Calculations on Cs2AcBiS4 [P2/m] with r²SCAN+rVV10 yield an atomic volume of 32.3 Å³ per atom.
Calculations on Mg16GaAl12 [Cm] with r2SCAN yield a ΔEf of -0.02 eV/atom.
Calculations on CeFe4Al8 [I4/mmm] with r2SCAN yield a volume-normalized absorption cross section of a small nanosphere in water (400–700 nm) of 13 μm²/μm³ and a volume-normalized absorption cross section of a small nanosphere in water (700–1350 nm) of 4.4 μm²/μm³.
Calculations on SrRhSn5 [P4/mmm] with r2SCAN yield an electric field gradient (EFG) Vzz at strontium nuclei of 2.39 ×10²¹ V/m², an asymmetry parameter of the electric field gradient at Sr of 0.00, a Sr quadrupolar coupling constant CQ (absolute value) of 17.6 MHz, a frequency of the uppermost Sr NQR line of 2.94 MHz, an electric field gradient (EFG) Vzz at rhodium nuclei of 1.54 ×10²¹ V/m² and an asymmetry parameter of the electric field gradient at Rh of 0.00.
With HSE06, we obtain for BiPdTe [P213] a theoretical band gap of 0.00 eV. In the lab, it shows a band gap of 0 eV (cobaltite type, a metal, no gap).
With r²SCAN+rVV10, we obtain for Y6VBi2 [P-62m] a N(EF) of 0.53 per eV per atom.
Calculations on Mg2Ir4In2B [I4/mmm] with r2SCAN (remark: metallic, and in good metals electrons carry most of the heat) yield a bulk-to-shear modulus ratio of 2.57, a longitudinal elastic wave velocity (vl) of 4.48 km s⁻¹, a transverse sound velocity of 2.27 km s⁻¹, a mean sound velocity vm of 2.54 km s⁻¹, a Debye temperature TD of 305 K and a lower limit of lattice thermal conductivity of 0.82 W m⁻¹ K⁻¹.
With r2SCAN, we obtain for Hf5Ga3B [P6_3/mcm] a per-atom electron population of the occupied B(2p) states of 2.4 and a barycentre of the filled part of the B 2p band referenced to the Fermi energy of -2.39 eV.
Calculations on Ca2Pd3Bi [R-3m] with r2SCAN yield a density of states at the Fermi level with spin-orbit coupling of 0.39 per eV per atom.
Calculations on V2Mn3Ge2 [R3m] with r2SCAN yield an imaginary part of the dielectric constant due to interband transitions at 0.5 eV of 42, an imaginary part of the dielectric constant due to interband transitions at 0.75 eV of 27, an imaginary part of the dielectric constant due to interband transitions at 1 eV of 21, an imaginary part of the dielectric constant due to interband transitions at 1.25 eV of 22, an imaginary part of the dielectric constant due to interband transitions at 1.5 eV of 18 and an imaginary part of the dielectric constant due to interband transitions at 2 eV of 23.
With r2SCAN, we obtain for ordered MgIn0.5Ga4.5 [P4/mmm] a volume-normalized absorption cross section of a small nanosphere in water (400–700 nm) of 2.9 μm²/μm³ and a volume-normalized absorption cross section of a small nanosphere in water (700–1350 nm) of 0.75 μm²/μm³.
Calculations on Ba3In2P4 [Pnnm] with HSE06 yield a theoretical lowest direct bandgap of 1.16 eV and a theoretical band gap in the presence of spin-orbit coupling of 1.15 eV.